First-principles data

| Compound | Symmetry | System | Functional | Remark | Result |
|---|---|---|---|---|---|
| (010) SnV3 surface | Cmcm | - | DFT (r2SCAN) | - | work function φ 4.7 eV |
| (11-1) InNb5 surface | C2/m | - | DFT (r2SCAN) | - | surface energy 2.1 J/m^2 |
| Hg2Ge2AsP3 | C2 | interstitial Zn | a hydrogen-like model (on r2SCAN's band mass) | a hydrogen-like estimate | donor ionization energy 0.00 eV; deepest defect level measured from the nearest band edge 0.01 eV |
| (10-10) NSn3Zr5 surface | P6_3/mcm | - | DFT (r2SCAN) | on (10−10), next to Zr | dissociative chemisorption energy of H2 with fragments on neighbouring sites at the r²SCAN level -1.23 eV |
| Ge3SbTe5Tl | R3m | - | DFT (r2SCAN) | - | clamped-ion permittivity ε∞ computed with the r2SCAN functional 38.21 |
| CaGa2GeZn | I-4m2 | - | r2SCAN+rVV10 | - | atomic volume 19 A^3/atom |
| FeGeTa | Pnma | - | r2SCAN+rVV10 | - | surface energy of the most stable facet and termination 2.03 J/m^2; work function Φ for the most stable facet and termination 4.55 eV |
| O4PbZr | I4_1/a | - | hybrid DFT (HSE06) | - | calculated Eg (direct) 2.94 eV; calculated E_gap with SO coupling 2.97 eV |
| Mg7Ga | P-6m2 | - | DFT (r2SCAN) | - | ρ_calc 2.33 g/cm^3; energy relative to competing phases 37 meV per atom; cohesive energy Ec 1.88 eV/atom; electronic density of states at the Fermi level N(EF) 0.35 per eV per atom |
| (0001) Ba3N2O12Si6 surface | P-3 | - | DFT (r2SCAN) | - | surface energy 0.9 J/m^2 |
| alpha-zirconium tungstate | - | - | hybrid DFT (HSE06) | - | net magnetization 0.0 Bohr magnetons per atom |
| skutterudite CeP12Ru4 | - | - | DFT (r2SCAN) | - | ΔHf -0.8 eV/atom |